Q: What does r²SCAN give for Hg substituting for Al (Hg_Al) in zinc blende AlP (1 out of 27) (remark: doubtful)?
A: The total spin moment per cell is 0.075 μB and the max. atomic spin moment ms is 0.005 μB.

Task: estimate the PBE result for Al substituting for Zn (Al_Zn) in ZnSiN₂ (P3m1, trigonal) (1 out of 9) (remark: doubtful).
Answer: total spin moment per cell 0.435 μB and max. atomic spin moment ms 0.013 μB

Q: What does r²SCAN give for a neutral Sb-on-In antisite defect (Sb_In) (site 6 of 6) in In₆AsSb₅ (P3m1, trigonal) (36-atom supercell) (remark: doubtful)?
A: The total spin moment per cell is 0.223 μB and the max. atomic spin moment ms is 0.032 μB.

Q: What does PBE give for Al substituting for Ge (Al_Ge) in Si₂GeO₆ (C2, monoclinic) (1 out of 4)?
A: The total spin moment per cell is 1 μB and the max. atomic spin moment ms is 0.132 μB.

Q: What does AM05 give for a neutral missing Ti atom (v_Ti) in BaTiO₃ (Amm2, orthorhombic) (30-atom supercell)?
A: The total spin moment per cell is 4 μB and the max. atomic spin moment ms is 0.412 μB.

Task: estimate the PBE result for Nb substituting for Sn (Nb_Sn) in SnGeSiN₄ (Cc, monoclinic) (1 out of 4).
Answer: total spin moment per cell 0.926 μB and max. atomic spin moment ms 0.440 μB

Task: estimate the PBEsol result for Ca substituting for In (Ca_In) in NaInF₄ (R3̄m, rhombohedral) (1 out of 4).
Answer: total spin moment per cell 1 μB and max. atomic spin moment ms 0.187 μB

Task: estimate the rVV10 result for Te substituting for I (site 1 of 5) in Pb3BrI5 (P3m1) (1 in 20).
Answer: total spin moment per cell 0.999 μB and max. atomic spin moment ms 0.299 μB

Q: What does rSCAN give for a neutral Si vacancy in chalcopyrite MgSiN2 (I-42d) (32-atom cell)?
A: The total spin moment per cell is 4 μB and the max. atomic spin moment ms is 0.579 μB.

Task: estimate the LDA result for Cl substituting for S (Cl_S) (next to 3 Cd and 3 Mg) in Mg₂CdZnS₄ (R3̄m, rhombohedral) (25% Cl doping) (remark: doubtful).
Answer: total spin moment per cell 0.250 μB and max. atomic spin moment ms 0.068 μB

Q: What does PBEsol give for N substituting for O (N_O) (site 1 of 5) in TaNbO₅ (Pmc2₁, orthorhombic) (5% N doping)?
A: The total spin moment per cell is 1 μB and the max. atomic spin moment ms is 0.664 μB.

Q: What does LDA give for a neutral missing Mo atom (v_Mo) (site 2 of 4) in ordered MoS₁.₂₅Se₀.₇₅ (P3m1, trigonal) (36-atom supercell) (remark: doubtful)?
A: The total spin moment per cell is 0.224 μB and the max. atomic spin moment ms is 0.037 μB.

Q: What does rVV10 give for a neutral Mo-on-Te antisite defect (Mo_Te) in WMoS₂Te₂ (P6̄m2, hexagonal) (-1.6% biaxial strain in the (0001) plane of the ordered structure, 24-atom supercell) (remark: doubtful: the moment doesn't fit the electron count, so bands are partly filled on this k-mesh)?
A: The total spin moment per cell is 0.624 μB and the max. atomic spin moment ms is 0.147 μB.

Task: estimate the PBEsol result for a neutral F interstitial in Bi2GeO5 (Cmc21) (32-atom cell).
Answer: total spin moment per cell 1 μB and max. atomic spin moment ms 0.136 μB

Q: What does r2SCAN+rVV10 give for S substituting for F in PbF2 (R-3m) (under -3% of biaxial strain in the (111) plane, 1 in 16)?
A: The total spin moment per cell is 1 μB and the max. atomic spin moment ms is 0.352 μB.

Q: What does vdW-DF-cx give for Cl substituting for S (Cl_S) (site 5 of 5) in VSn₄S₅Se₅ (Cm, monoclinic) (20% Cl doping) (remark: doubtful: the moment doesn't fit the electron count, so bands are partly filled on this k-mesh)?
A: The total spin moment per cell is 1.888 μB and the max. atomic spin moment ms is 1.739 μB.

Q: What does PBE give for a neutral missing Ga atom (v_Ga) (site 1 of 3) in ordered In₀.₅Ga₁.₅O₃ (R3, rhombohedral) (40-atom supercell)?
A: The total spin moment per cell is 3 μB and the max. atomic spin moment ms is 0.436 μB.

Q: What does r²SCAN give for a neutral missing Sn atom (v_Sn) in ordered Sn₀.₁₂₅Ge₀.₂₅Si₀.₆₂₅ (R3m, rhombohedral) (32-atom supercell) (remark: doubtful: the moment doesn't fit the electron count, so bands are partly filled on this k-mesh)?
A: The total spin moment per cell is 1.026 μB and the max. atomic spin moment ms is 0.141 μB.

Q: What does PBEsol give for In substituting for Sn (In_Sn) in SnF₂ (P4₁2₁2, tetragonal) (1 out of 8)?
A: The total spin moment per cell is 1 μB and the max. atomic spin moment ms is 0.529 μB.

Q: What does r2SCAN+D3(BJ) give for a neutral interstitial H atom (Hᵢ) in Hf₃SSe₅ (P3m1, trigonal) (36-atom supercell) (remark: doubtful: the moment doesn't fit the electron count, so bands are partly filled on this k-mesh)?
A: The total spin moment per cell is 0.771 μB and the max. atomic spin moment ms is 0.070 μB.

Task: estimate the PBE result for a neutral H interstitial in AlSb (F-43m) (32-atom cell).
Answer: total spin moment per cell 0.931 μB and max. atomic spin moment ms 0.171 μB

Q: What does WC give for a neutral missing Si atom (v_Si) in stishovite (SiO₂) (P4₂/mnm, tetragonal) (24-atom supercell at -3.6% (001) epitaxial strain) (remark: doubtful: the moment doesn't fit the electron count, so bands are partly filled on this k-mesh)?
A: The total spin moment per cell is 3.471 μB and the max. atomic spin moment ms is 0.561 μB.

Q: What does HSE06 give for a neutral missing Sb atom (v_Sb) (site 2 of 5) in Al₆Sb₅As (Pm, monoclinic) (24-atom supercell) (remark: doubtful)?
A: The total spin moment per cell is 0.000 μB and the max. atomic spin moment ms is 0.000 μB.

Task: estimate the PBEsol result for Se substituting for I (site 1 of 3) in CsGeBrI2 (Pmm2) (25% Se) (remark: doubtful).
Answer: total spin moment per cell 0.197 μB and max. atomic spin moment ms 0.042 μB

Task: estimate the PBE result for a neutral native Hf interstitial (Hfᵢ) in CuFeHf₂O₆ (R3, rhombohedral) (40-atom supercell).
Answer: total spin moment per cell 16 μB and max. atomic spin moment ms 3.394 μB

Q: What does r2SCAN+rVV10 give for a neutral missing Na atom (v_Na) in NaH (I4/mmm, tetragonal) (32-atom supercell at +0.5% (001) epitaxial strain)?
A: The total spin moment per cell is 1 μB and the max. atomic spin moment ms is 0.044 μB.

Task: estimate the PBEsol result for N substituting for O (site 2 of 6) in Ga4SnSiO10 (Amm2) (10% N).
Answer: total spin moment per cell 1 μB and max. atomic spin moment ms 0.570 μB

Q: What does r2SCAN+D3(BJ)-ATM give for N substituting for C (N_C) (next to 3 Si and 1 V) in Ta₂VSi₃C₆ (P3m1, trigonal) (4.17% N doping) (remark: doubtful)?
A: The total spin moment per cell is 3.373 μB.

Q: What does PBEsol give for Bi substituting for Se (site 2 of 3) in ZnCr2O2Se2 (Cm) (1 in 8)?
A: The total spin moment per cell is 23 μB and the max. atomic spin moment ms is 2.483 μB.

Task: estimate the HSE06 result for P substituting for O (P_O) in a sheet of H₂CdO₂ (25% P doping) (remark: doubtful: the k-mesh, or the interpolation on it, may be too coarse).
Answer: total spin moment per cell 0.500 μB and max. atomic spin moment ms 0.210 μB

Q: What does LAK give for Fe substituting for Zn (Fe_Zn) (next to 2 S and 2 Se) in Mg₃Zn₃S₂Se₄ (P4̄m2, tetragonal) (16.7% Fe doping)?
A: The total spin moment per cell is 4 μB and the max. atomic spin moment ms is 3.448 μB.

Task: estimate the r²SCAN result for a neutral Na vacancy (site 4 of 4) in Na4Mg4Sb3P (Cm) (48-atom cell) (remark: doubtful).
Answer: total spin moment per cell 0.494 μB and max. atomic spin moment ms 0.023 μB